Calculated properties

Calculations on one Ag-for-Al substitution 5.7 Å deep in NiAl(100) with Al termination with rev-vdW-DF2 yield a height of Ag relative to the top atomic plane of the clean surface of -5.69 Å, an Ag displacement from the ideal lattice site of 0.04 Å, a distance from the silver atom to its nearest nickel neighbor of 2.60 Å, a distance from the silver atom to its nearest aluminum neighbor of 2.84 Å, an atoms-in-molecules (AIM) charge of silver of -0.44 e and a maximum relaxation distance of any host atom of 0.15 Å.